Computed values

With transition-state theory with Eckart tunneling on CCSD(T)//ωB97X-D3(BJ), we obtain for the gas-phase abstraction MoCl4 + GeH3 → MoCl3 + GeH3Cl (remark: not checked against measurements; overstated, as the saddle lies below the reactants; its basis overbinds saddles with such heavy atoms, so the barrier is probably too low) a log₁₀[k∞(100 °C)/(cm³ molec⁻¹ s⁻¹)] of -11.0, a log₁₀[k∞(200 °C)/(cm³ molec⁻¹ s⁻¹)] of -11.6, a log₁₀[k∞(300 °C)/(cm³ molec⁻¹ s⁻¹)] of -12.0 and a log₁₀[k∞(400 °C)/(cm³ molec⁻¹ s⁻¹)] of -12.2.
Calculations on the gas-phase insertion TiCpCl3 + SiF2 → Ti(SiClF2)CpCl2 with transition-state theory with Eckart tunneling on PW6B95-D3(BJ)//ωB97X-D3(BJ) (remark: the same calculation in ωB97M-V missed its lab check on rates; overstated, as the saddle lies below the reactants; may be far slower at low pressure) yield a log₁₀[k∞(100 °C)/(cm³ molec⁻¹ s⁻¹)] of -15.0, a log₁₀[k∞(200 °C)/(cm³ molec⁻¹ s⁻¹)] of -15.1, a log₁₀[k∞(300 °C)/(cm³ molec⁻¹ s⁻¹)] of -15.2 and a log₁₀[k∞(400 °C)/(cm³ molec⁻¹ s⁻¹)] of -15.2.
Calculations on the gas-phase abstraction Ti(CH3)2Cp2 + H → Ti(CH2)(CH3)Cp2 + H2 with transition-state theory with Eckart tunneling on r2SCAN-D4//ωB97X-D3(BJ) (remark: not checked against measurements) yield a log₁₀[k∞(100 °C)/(cm³ molec⁻¹ s⁻¹)] of -9.8, a log₁₀[k∞(200 °C)/(cm³ molec⁻¹ s⁻¹)] of -9.9, a log₁₀[k∞(300 °C)/(cm³ molec⁻¹ s⁻¹)] of -10.0 and a log₁₀[k∞(400 °C)/(cm³ molec⁻¹ s⁻¹)] of -10.0.
With transition-state theory with Eckart tunneling on PBE0-D3(BJ)//ωB97X-D3(BJ), we obtain for the gas-phase ligand exchange Mo((CH3)3CN)2(N(CH3)2)2 + SiH2Cl2 → Mo((CH3)3CN)2(N(CH3)2)Cl + SiH2ClN(CH3)2 (remark: not checked against measurements; overstated, as the saddle lies below the reactants) a log₁₀[k∞(100 °C)/(cm³ molec⁻¹ s⁻¹)] of -18.3, a log₁₀[k∞(200 °C)/(cm³ molec⁻¹ s⁻¹)] of -18.1, a log₁₀[k∞(300 °C)/(cm³ molec⁻¹ s⁻¹)] of -18.0 and a log₁₀[k∞(400 °C)/(cm³ molec⁻¹ s⁻¹)] of -17.8.
Calculations on the bimolecular gas-phase O-transfer step from IrH(PF3)3 + N2O to IrH(O)(PF3)3 + N2 with transition-state theory with Eckart tunneling on PBE0-D3(BJ)//ωB97X-D3(BJ) (remark: the same calculation in ωB97M-V missed its lab check on rates; needs a change of spin, so may be far slower; strong spin-orbit coupling is left out; a far lower saddle may exist) yield a log10 of the high-pressure rate constant k∞ (cm³ molecule⁻¹ s⁻¹) on the singlet potential energy surface at T = 100 °C of -36.9, a log10 of the high-pressure rate constant k∞ (cm³ molecule⁻¹ s⁻¹) on the singlet potential energy surface at T = 200 °C of -32.0, a log10 of the high-pressure rate constant k∞ (cm³ molecule⁻¹ s⁻¹) on the singlet potential energy surface at T = 300 °C of -28.8 and a log10 of the high-pressure rate constant k∞ (cm³ molecule⁻¹ s⁻¹) on the singlet potential energy surface at T = 400 °C of -26.5.
With transition-state theory with Eckart tunneling on r2SCAN-D4//ωB97X-D3(BJ), we obtain for the gas-phase oxygen transfer Rh(Me-amd)(CO)2 + N2O → RhO(Me-amd)(CO)2 + N2 (Me-amd: N,N'-dimethylacetamidinate) (remark: the same calculation in ωB97M-V missed its lab check on rates; part of the path wasn't followed, so the barrier may be higher; a far lower saddle may exist) a log₁₀[k∞(100 °C)/(cm³ molec⁻¹ s⁻¹)] of -35.0, a log₁₀[k∞(200 °C)/(cm³ molec⁻¹ s⁻¹)] of -30.3, a log₁₀[k∞(300 °C)/(cm³ molec⁻¹ s⁻¹)] of -27.2 and a log₁₀[k∞(400 °C)/(cm³ molec⁻¹ s⁻¹)] of -25.0.
Calculations on the gas-phase abstraction Rh(MeCp)(chd) + O → Rh(cyclo[CH2CHCHCHCHCH])(MeCp) + OH (chd: 1,3-cyclohexadiene) with transition-state theory with Eckart tunneling on PW6B95-D3(BJ)//ωB97X-D3(BJ) (remark: not checked against measurements; in ωB97M-V at 300 °C it's limited by collisions, so only an upper bound; overstated, as the saddle lies below the reactants; the pair may be trapped as a complex) yield a log₁₀[k∞(100 °C)/(cm³ molec⁻¹ s⁻¹)] of -9.2, a log₁₀[k∞(200 °C)/(cm³ molec⁻¹ s⁻¹)] of -9.2, a log₁₀[k∞(300 °C)/(cm³ molec⁻¹ s⁻¹)] of -9.2 and a log₁₀[k∞(400 °C)/(cm³ molec⁻¹ s⁻¹)] of -9.1.
Calculations on the gas-phase ligand-exchange reaction RhCl(CO)2 + SiF4 → RhF(CO)2 + SiClF3 with transition-state theory with Eckart tunneling on PW6B95-D3(BJ)//ωB97X-D3(BJ) (remark: not checked against measurements; in ωB97M-V at 300 °C it's limited by the products' separation, so only an upper bound; overstated, as the saddle lies below the reactants) yield a log₁₀[k∞(100 °C)/(cm³ molec⁻¹ s⁻¹)] of -25.6, a log₁₀[k∞(200 °C)/(cm³ molec⁻¹ s⁻¹)] of -22.0, a log₁₀[k∞(300 °C)/(cm³ molec⁻¹ s⁻¹)] of -19.6 and a log₁₀[k∞(400 °C)/(cm³ molec⁻¹ s⁻¹)] of -17.9.
Calculations on the protonolysis reaction W(NH2)3Cl2(g) + NH3(g) → W(NH2)4Cl(g) + HCl(g) with transition-state theory with Eckart tunneling on CCSD(T)//ωB97X-D3(BJ) (remark: the same calculation in ωB97M-V missed its lab check on rates; strong spin-orbit coupling is left out; its basis overbinds saddles with such heavy atoms, so the barrier is probably too low) yield a log₁₀[k∞(100 °C)/(cm³ molec⁻¹ s⁻¹)] of -18.0, a log₁₀[k∞(200 °C)/(cm³ molec⁻¹ s⁻¹)] of -17.0, a log₁₀[k∞(300 °C)/(cm³ molec⁻¹ s⁻¹)] of -16.4 and a log₁₀[k∞(400 °C)/(cm³ molec⁻¹ s⁻¹)] of -15.9.
With transition-state theory with Eckart tunneling on PW6B95-D3(BJ)//ωB97X-D3(BJ) (ωB97X-V for some structures), we obtain for the protonolysis reaction WCl6(g) + CH3SH(g) → W(CH3S)Cl5(g) + HCl(g) (remark: the same calculation in ωB97M-V missed its lab check on rates) a log₁₀[k∞(100 °C)/(cm³ molec⁻¹ s⁻¹)] of -25.6, a log₁₀[k∞(200 °C)/(cm³ molec⁻¹ s⁻¹)] of -23.1, a log₁₀[k∞(300 °C)/(cm³ molec⁻¹ s⁻¹)] of -21.4 and a log₁₀[k∞(400 °C)/(cm³ molec⁻¹ s⁻¹)] of -20.2.
Calculations on the bimolecular gas-phase abstraction step NH2 + GeH4 → NH3 + GeH3 with transition-state theory with Eckart tunneling on PBE0-D3(BJ)//ωB97X-D3(BJ) yield a log₁₀[k∞(100 °C)/(cm³ molec⁻¹ s⁻¹)] of -11.4, a log₁₀[k∞(200 °C)/(cm³ molec⁻¹ s⁻¹)] of -11.3, a log₁₀[k∞(300 °C)/(cm³ molec⁻¹ s⁻¹)] of -11.2 and a log₁₀[k∞(400 °C)/(cm³ molec⁻¹ s⁻¹)] of -11.1.
Calculations on gas-phase GeH4 activation by Pt(CH2CHCH2)2 through oxidative addition to yield PtH(CH2CHCH2)2(GeH3) with transition-state theory with Eckart tunneling on r2SCAN-D4//ωB97X-D3(BJ) (remark: the same calculation in ωB97M-V missed its lab check on rates; may be far slower at low pressure) yield a log₁₀[k∞(100 °C)/(cm³ molec⁻¹ s⁻¹)] of -17.8, a log₁₀[k∞(200 °C)/(cm³ molec⁻¹ s⁻¹)] of -16.8, a log₁₀[k∞(300 °C)/(cm³ molec⁻¹ s⁻¹)] of -16.1 and a log₁₀[k∞(400 °C)/(cm³ molec⁻¹ s⁻¹)] of -15.6.
With transition-state theory with Eckart tunneling on PW6B95-D3(BJ)//ωB97X-D3(BJ), we obtain for the gas-phase ligand exchange MoO2(acac)2 + BCl3 → MoO2(acac)Cl + BCl2OC(CH3)(CHC(CH3)(O)) (acac: acetylacetonate) (remark: not checked against measurements; part of the path wasn't followed, so the barrier may be higher) a log₁₀[k∞(100 °C)/(cm³ molec⁻¹ s⁻¹)] of -19.5, a log₁₀[k∞(200 °C)/(cm³ molec⁻¹ s⁻¹)] of -18.7, a log₁₀[k∞(300 °C)/(cm³ molec⁻¹ s⁻¹)] of -18.1 and a log₁₀[k∞(400 °C)/(cm³ molec⁻¹ s⁻¹)] of -17.7.
Calculations on the gas-phase protolysis Rh(EtCp)(chd) + CH3OH → Rh(CH3O)(chd) + EtCpH (EtCpH: 1-ethylcyclopentadiene, chd: 1,3-cyclohexadiene) with transition-state theory with Eckart tunneling on r2SCAN-D4//ωB97X-D3(BJ) (remark: the same calculation in ωB97M-V missed its lab check on rates) yield a log₁₀[k∞(100 °C)/(cm³ molec⁻¹ s⁻¹)] of -29.9, a log₁₀[k∞(200 °C)/(cm³ molec⁻¹ s⁻¹)] of -26.2, a log₁₀[k∞(300 °C)/(cm³ molec⁻¹ s⁻¹)] of -24.1 and a log₁₀[k∞(400 °C)/(cm³ molec⁻¹ s⁻¹)] of -22.6.
Calculations on the protonolysis reaction GeH4(g) + CH3CH(CH3)OH(g) → GeH3OCH(CH3)2(g) + H2(g) with transition-state theory with Eckart tunneling on PBE0-D3(BJ)//ωB97X-D3(BJ) (remark: the same calculation in ωB97M-V missed its lab check on rates) yield a log₁₀[k∞(100 °C)/(cm³ molec⁻¹ s⁻¹)] of -36.5, a log₁₀[k∞(200 °C)/(cm³ molec⁻¹ s⁻¹)] of -31.8, a log₁₀[k∞(300 °C)/(cm³ molec⁻¹ s⁻¹)] of -28.6 and a log₁₀[k∞(400 °C)/(cm³ molec⁻¹ s⁻¹)] of -26.3.
With transition-state theory with Eckart tunneling on PBE0-D3(BJ)//ωB97X-D3(BJ), we obtain for the protonolysis reaction ZnH(C2H5)(g) + H2(g) → ZnH2(g) + C2H6(g) (remark: the same calculation in ωB97M-V missed its lab check on rates) a log₁₀[k∞(100 °C)/(cm³ molec⁻¹ s⁻¹)] of -31.8, a log₁₀[k∞(200 °C)/(cm³ molec⁻¹ s⁻¹)] of -27.7, a log₁₀[k∞(300 °C)/(cm³ molec⁻¹ s⁻¹)] of -25.0 and a log₁₀[k∞(400 °C)/(cm³ molec⁻¹ s⁻¹)] of -23.0.
Calculations on the gas-phase ligand exchange Mo(CH2CHCH2)Cp(CO)2 + AlI3 → MoCpI(CO)2 + Al(CH2CHCH2)I2 with transition-state theory with Eckart tunneling on PBE0-D3(BJ)//ωB97X-D3(BJ) (remark: not checked against measurements) yield a log₁₀[k∞(100 °C)/(cm³ molec⁻¹ s⁻¹)] of -25.1, a log₁₀[k∞(200 °C)/(cm³ molec⁻¹ s⁻¹)] of -21.4, a log₁₀[k∞(300 °C)/(cm³ molec⁻¹ s⁻¹)] of -19.6 and a log₁₀[k∞(400 °C)/(cm³ molec⁻¹ s⁻¹)] of -18.9.
Calculations on the protonolysis reaction GeCl4(g) + PH3(g) → GeCl3PH2(g) + HCl(g) with transition-state theory with Eckart tunneling on PBE0-D3(BJ)//ωB97X-D3(BJ) (remark: the same calculation in ωB97M-V missed its lab check on rates) yield a log₁₀[k∞(100 °C)/(cm³ molec⁻¹ s⁻¹)] of -30.5, a log₁₀[k∞(200 °C)/(cm³ molec⁻¹ s⁻¹)] of -26.7, a log₁₀[k∞(300 °C)/(cm³ molec⁻¹ s⁻¹)] of -24.3 and a log₁₀[k∞(400 °C)/(cm³ molec⁻¹ s⁻¹)] of -22.5.
With transition-state theory with Eckart tunneling on PBE0-D3(BJ)//ωB97X-D3(BJ), we obtain for the gas-phase oxidative addition NbCp(CO)3 + SiH2Cl2 → Nb(SiH2Cl)CpCl(CO)3 (remark: the same calculation in ωB97M-V missed its lab check on rates; part of the path wasn't followed, so the barrier may be higher; overstated, as the saddle lies below the reactants; may be far slower at low pressure) a log₁₀[k∞(100 °C)/(cm³ molec⁻¹ s⁻¹)] of -12.3, a log₁₀[k∞(200 °C)/(cm³ molec⁻¹ s⁻¹)] of -13.0, a log₁₀[k∞(300 °C)/(cm³ molec⁻¹ s⁻¹)] of -13.5 and a log₁₀[k∞(400 °C)/(cm³ molec⁻¹ s⁻¹)] of -13.8.
Calculations on gas-phase oxidative addition of Si2H6 at Ir(hfac)(CO)2 to form Ir(SiH3)2(hfac)(CO)2 (hfac: hexafluoroacetylacetonate) with transition-state theory with Eckart tunneling on PW6B95-D3(BJ)//ωB97X-D3(BJ) (remark: the same calculation in ωB97M-V missed its lab check on rates; may be far slower at low pressure) yield a log₁₀[k∞(100 °C)/(cm³ molec⁻¹ s⁻¹)] of -25.6, a log₁₀[k∞(200 °C)/(cm³ molec⁻¹ s⁻¹)] of -23.3, a log₁₀[k∞(300 °C)/(cm³ molec⁻¹ s⁻¹)] of -21.8 and a log₁₀[k∞(400 °C)/(cm³ molec⁻¹ s⁻¹)] of -20.8.
Calculations on the protolytic cleavage of a ligand from SnCl4 by (CH3)3CNH2 yielding Sn((CH3)3CNH)Cl3 and HCl in the gas phase with transition-state theory with Eckart tunneling on r2SCAN-D4//ωB97X-D3(BJ) (remark: the same calculation in ωB97M-V missed its lab check on rates) yield a log₁₀[k∞(100 °C)/(cm³ molec⁻¹ s⁻¹)] of -18.8, a log₁₀[k∞(200 °C)/(cm³ molec⁻¹ s⁻¹)] of -17.9, a log₁₀[k∞(300 °C)/(cm³ molec⁻¹ s⁻¹)] of -17.4 and a log₁₀[k∞(400 °C)/(cm³ molec⁻¹ s⁻¹)] of -17.0.
With transition-state theory with Eckart tunneling on ωB97M-V//ωB97X-D3(BJ), we obtain for the protonolysis reaction Ti(NH2)I3(g) + NH3(g) → Ti(NH2)2I2(g) + HI(g) (remark: this method missed its lab check on rates) a log₁₀[k∞(100 °C)/(cm³ molec⁻¹ s⁻¹)] of -20.8, a log₁₀[k∞(200 °C)/(cm³ molec⁻¹ s⁻¹)] of -19.3, a log₁₀[k∞(300 °C)/(cm³ molec⁻¹ s⁻¹)] of -18.3 and a log₁₀[k∞(400 °C)/(cm³ molec⁻¹ s⁻¹)] of -17.6.
Calculations on the gas-phase ligand exchange WH2Br3 + AlH3 → WH3Br2 + AlH2Br with transition-state theory with Eckart tunneling on CCSD(T)//ωB97X-D3(BJ) (remark: not checked against measurements; in ωB97M-V at 300 °C it's limited by collisions, so only an upper bound; overstated, as the saddle lies below the reactants; the pair may be trapped as a complex; strong spin-orbit coupling is left out; its basis overbinds saddles with such heavy atoms, so the barrier is probably too low) yield a log₁₀[k∞(100 °C)/(cm³ molec⁻¹ s⁻¹)] of -9.4, a log₁₀[k∞(200 °C)/(cm³ molec⁻¹ s⁻¹)] of -9.3, a log₁₀[k∞(300 °C)/(cm³ molec⁻¹ s⁻¹)] of -9.3 and a log₁₀[k∞(400 °C)/(cm³ molec⁻¹ s⁻¹)] of -9.3.
With transition-state theory with Eckart tunneling on PW6B95-D3(BJ)//ωB97X-D3(BJ), we obtain for the gas-phase protolysis SiH(N(CH3)2)3 + CH3SH → Si(N(CH3)2)3(SCH3) + H2 (remark: the same calculation in ωB97M-V missed its lab check on rates) a log₁₀[k∞(100 °C)/(cm³ molec⁻¹ s⁻¹)] of -38.2, a log₁₀[k∞(200 °C)/(cm³ molec⁻¹ s⁻¹)] of -33.4, a log₁₀[k∞(300 °C)/(cm³ molec⁻¹ s⁻¹)] of -30.1 and a log₁₀[k∞(400 °C)/(cm³ molec⁻¹ s⁻¹)] of -27.8.
With transition-state theory with Eckart tunneling on r2SCAN-D4//ωB97X-D3(BJ), we obtain for the gas-phase abstraction Cu(Me-amd) + Cl → Cu(CH3NC(CH2)NCH3) + HCl (Me-amd: N,N'-dimethylacetamidinate) (remark: not checked against measurements; the pair may be trapped as a complex) a log₁₀[k∞(100 °C)/(cm³ molec⁻¹ s⁻¹)] of -9.4, a log₁₀[k∞(200 °C)/(cm³ molec⁻¹ s⁻¹)] of -9.3, a log₁₀[k∞(300 °C)/(cm³ molec⁻¹ s⁻¹)] of -9.3 and a log₁₀[k∞(400 °C)/(cm³ molec⁻¹ s⁻¹)] of -9.3.
Calculations on the protonolysis reaction Ti(CH3)(NH2)Cl2(g) + NH3(g) → Ti(CH3)(NH2)2Cl(g) + HCl(g) with transition-state theory with Eckart tunneling on PW6B95-D3(BJ)//ωB97X-D3(BJ) (remark: the same calculation in ωB97M-V missed its lab check on rates) yield a log₁₀[k∞(100 °C)/(cm³ molec⁻¹ s⁻¹)] of -23.1, a log₁₀[k∞(200 °C)/(cm³ molec⁻¹ s⁻¹)] of -21.0, a log₁₀[k∞(300 °C)/(cm³ molec⁻¹ s⁻¹)] of -19.7 and a log₁₀[k∞(400 °C)/(cm³ molec⁻¹ s⁻¹)] of -18.7.
With transition-state theory with Eckart tunneling on PBE0-D3(BJ)//ωB97X-D3(BJ), we obtain for the gas-phase ligand-exchange reaction SiH2I2 + In(CH3)3 → SiHI2CH3 + InH(CH3)2 (remark: not checked against measurements; part of the path wasn't followed, so the barrier may be higher) a log₁₀[k∞(100 °C)/(cm³ molec⁻¹ s⁻¹)] of -25.4, a log₁₀[k∞(200 °C)/(cm³ molec⁻¹ s⁻¹)] of -23.4, a log₁₀[k∞(300 °C)/(cm³ molec⁻¹ s⁻¹)] of -22.1 and a log₁₀[k∞(400 °C)/(cm³ molec⁻¹ s⁻¹)] of -21.1.
Calculations on the protonolysis reaction SiHCl2OH(g) + H2O(g) → SiCl2(OH)2(g) + H2(g) with transition-state theory with Eckart tunneling on PBE0-D3(BJ)//ωB97X-D3(BJ) (remark: the same calculation in ωB97M-V missed its lab check on rates) yield a log₁₀[k∞(100 °C)/(cm³ molec⁻¹ s⁻¹)] of -30.9, a log₁₀[k∞(200 °C)/(cm³ molec⁻¹ s⁻¹)] of -27.5, a log₁₀[k∞(300 °C)/(cm³ molec⁻¹ s⁻¹)] of -25.1 and a log₁₀[k∞(400 °C)/(cm³ molec⁻¹ s⁻¹)] of -23.4.
With transition-state theory with Eckart tunneling on PBE0-D3(BJ)//ωB97X-D3(BJ), we obtain for the protonolysis reaction GeH(NH2)3(g) + NH3(g) → Ge(NH2)4(g) + H2(g) (remark: the same calculation in ωB97M-V missed its lab check on rates) a log₁₀[k∞(100 °C)/(cm³ molec⁻¹ s⁻¹)] of -34.4, a log₁₀[k∞(200 °C)/(cm³ molec⁻¹ s⁻¹)] of -30.2, a log₁₀[k∞(300 °C)/(cm³ molec⁻¹ s⁻¹)] of -27.4 and a log₁₀[k∞(400 °C)/(cm³ molec⁻¹ s⁻¹)] of -25.4.
Calculations on the gas-phase ligand-exchange reaction Co(CH2CHCH2)(CO)3 + BCl3 → CoCl(CO)3 + BCl2CH2CHCH2 with transition-state theory with Eckart tunneling on r2SCAN-D4//ωB97X-D3(BJ) (ωB97X-V for some structures) (remark: not checked against measurements; part of the path wasn't followed, so the barrier may be higher; needs a change of spin, so may be far slower) yield a log10 of the high-pressure rate constant k∞ (cm³ molecule⁻¹ s⁻¹) on the singlet potential energy surface at T = 100 °C of -29.9, a log10 of the high-pressure rate constant k∞ (cm³ molecule⁻¹ s⁻¹) on the singlet potential energy surface at T = 200 °C of -26.8, a log10 of the high-pressure rate constant k∞ (cm³ molecule⁻¹ s⁻¹) on the singlet potential energy surface at T = 300 °C of -24.8 and a log10 of the high-pressure rate constant k∞ (cm³ molecule⁻¹ s⁻¹) on the singlet potential energy surface at T = 400 °C of -23.3.
Calculations on the gas-phase reaction WO2Cl2 + (CH3)2NNH2 → WO2(CH3N(CH3)NH)Cl + HCl with transition-state theory with Eckart tunneling on CCSD(T)//ωB97X-D3(BJ) (remark: the same calculation in ωB97M-V missed its lab check on rates; its basis overbinds saddles with such heavy atoms, so the barrier is probably too low) yield a log₁₀[k∞(100 °C)/(cm³ molec⁻¹ s⁻¹)] of -16.2, a log₁₀[k∞(200 °C)/(cm³ molec⁻¹ s⁻¹)] of -16.0, a log₁₀[k∞(300 °C)/(cm³ molec⁻¹ s⁻¹)] of -15.9 and a log₁₀[k∞(400 °C)/(cm³ molec⁻¹ s⁻¹)] of -15.8.
Calculations on the bimolecular gas-phase abstraction step GeH3 + TaF5 → GeH3F + TaF4 with transition-state theory with Eckart tunneling on r2SCAN-D4//ωB97X-D3(BJ) (remark: not checked against measurements; strong spin-orbit coupling is left out) yield a log₁₀[k∞(100 °C)/(cm³ molec⁻¹ s⁻¹)] of -19.1, a log₁₀[k∞(200 °C)/(cm³ molec⁻¹ s⁻¹)] of -17.8, a log₁₀[k∞(300 °C)/(cm³ molec⁻¹ s⁻¹)] of -17.0 and a log₁₀[k∞(400 °C)/(cm³ molec⁻¹ s⁻¹)] of -16.4.